Within r²SCAN, VCrPt3 (space group C2/c) is found to have an electrons per atom (filled shells, V 3d) of 3.8, a band centre from the Fermi level (filled shells, V 3d) of -1.92 eV, an electrons per atom (filled shells, Cr 3d) of 5.0, a band centre from the Fermi level (filled shells, Cr 3d) of -2.02 eV, an electrons per atom (filled shells, Pt 5d) of 8.9 and a band centre from the Fermi level (filled shells, Pt 5d) of -3.86 eV.
K3Ce3HfSe8 (space group R-3m) was studied in r2SCAN+rVV10, where its electrons per atom (filled shells, K 3p) equals 6.0, its band centre from the valence band top (filled shells, K 3p) equals -14.37 eV, its electrons per atom (filled shells, Ce 5d) equals 1.7, its electrons per atom (filled shells, Ce 4f) equals 1.2, its band centre from the valence band top (filled shells, Ce 4f) equals -0.26 eV and its electrons per atom (filled shells, Hf 5d) equals 2.5.
Within r2SCAN+U, FeLaO4 (space group I41/amd) is found to have an electrons per atom (filled shells, O 2p) of 4.7 and a band centre from the valence band top (filled shells, O 2p) of -2.93 eV.
Within r2SCAN+rVV10, NbMnTe5 (space group P21/m) is found to have an electrons per atom (filled shells, Te 5p) of 4.2 and a band centre from the Fermi level (filled shells, Te 5p) of -3.26 eV.
Within r²SCAN, SnPdEu (space group Pnma) is found to have an electrons per atom (filled shells, Eu 5d) of 1.7, a band centre from the Fermi level (filled shells, Eu 5d) of -2.74 eV, an electrons per atom (filled shells, Eu 4f) of 6.8, a band centre from the Fermi level (filled shells, Eu 4f) of -0.37 eV, an electrons per atom (filled shells, Pd 4d) of 9.3 and a band centre from the Fermi level (filled shells, Pd 4d) of -3.19 eV.
Within r2SCAN+rVV10, Tl3RbBr8 (space group C2/m) is found to have an electrons per atom (filled shells, Rb 4p) of 6.0, a band centre from the valence band top (filled shells, Rb 4p) of -9.37 eV, an electrons per atom (filled shells, Tl 6s) of 1.4, a band centre from the valence band top (filled shells, Tl 6s) of -4.67 eV, an electrons per atom (filled shells, Tl 6p) of 1.2 and an electrons per atom (filled shells, Br 4p) of 5.3.
TiPu3Tl4S8 (space group R-3m) was studied in r2SCAN+rVV10, where its electrons per atom (filled shells, Tl 6s) equals 1.9, its band centre from the valence band top (filled shells, Tl 6s) equals -5.27 eV, its electrons per atom (filled shells, Tl 6p) equals 0.9, its electrons per atom (filled shells, Pu 6d) equals 2.1, its electrons per atom (filled shells, Pu 5f) equals 5.3 and its band centre from the valence band top (filled shells, Pu 5f) equals -0.90 eV.
Within r²SCAN, TbTaO4 (space group P2/c) is found to have an electrons per atom (filled shells, Tb 5d) of 1.1, a band centre from the valence band top (filled shells, Tb 5d) of -2.83 eV, an electrons per atom (filled shells, Ta 5d) of 2.3, a band centre from the valence band top (filled shells, Ta 5d) of -3.48 eV, an electrons per atom (filled shells, O 2p) of 4.9 and a band centre from the valence band top (filled shells, O 2p) of -2.14 eV.
Within r²SCAN, Ga6RhBa (space group P4/mmm) is found to have an electrons per atom (filled shells, Ga 4p) of 2.1 and a band centre from the Fermi level (filled shells, Ga 4p) of -3.27 eV.
Within r²SCAN, AlInZr4C2 (space group P-6m2) is found to have an electrons per atom (filled shells, Al 3p) of 2.2, a band centre from the Fermi level (filled shells, Al 3p) of -1.84 eV, an electrons per atom (filled shells, C 2p) of 3.3 and a band centre from the Fermi level (filled shells, C 2p) of -3.11 eV.
ZrAc2CaO6 (space group P21/c) was studied in r²SCAN, where its electrons per atom (filled shells, Ac 6d) equals 1.1, its band centre from the valence band top (filled shells, Ac 6d) equals -1.89 eV, its electrons per atom (filled shells, Ac 5f) equals 0.4, its band centre from the valence band top (filled shells, Ac 5f) equals -1.33 eV, its electrons per atom (filled shells, Zr 4d) equals 1.7 and its band centre from the valence band top (filled shells, Zr 4d) equals -2.38 eV.
SrMoNiP2 (space group I-4m2) was studied in r²SCAN, where its electrons per atom (filled shells, Mo 4d) equals 5.6, its band centre from the Fermi level (filled shells, Mo 4d) equals -2.84 eV, its electrons per atom (filled shells, Ni 3d) equals 8.9, its band centre from the Fermi level (filled shells, Ni 3d) equals -2.19 eV, its electrons per atom (filled shells, P 3p) equals 3.9 and its band centre from the Fermi level (filled shells, P 3p) equals -4.10 eV.